First-principles data

HSE06 run on BiYO3 (R3c), Sb substituting for Bi (Sb_Bi), site fraction 1/6 finished: cell length a = 6.103 Å, lattice parameter c = 15.43 Å, mean distance between the dopant and its 6 nearest neighbours = 2.489 Å, per-atom volume change ΔV/V_0 = 3.264 %